crystal	space group	system	functional	result
RbH3O2	Cmc21	Na substituting for Rb, 1 in 6	DFT (r2SCAN)	substitution energy 0.48 eV
ordered PbSnS1.5Se0.5	P4mm, No. 99	(1 1 0) slab, 14.7 Å thick	HISS+SOC	calculated smallest direct gap 0.773 eV